Calculated properties

With SG4, we obtain for KCdSbBrF5 [No. 1] a calculated smallest direct gap of 3.825 eV. Calculations on K3ClBr2 [No. 164] (at 1.5 GPa) with DFT-LDA yield a calculated smallest direct gap of 4.313 eV. With r2SCAN meta-GGA, we obtain for CuAgIn2S4 [No. 82] a calculated smallest direct gap of 0.441 eV. Calculations on Li3Cl2At [No. 44] ((001) plane strained biaxially by -1.2%) with HISS yield a calculated smallest direct gap of 4.504 eV.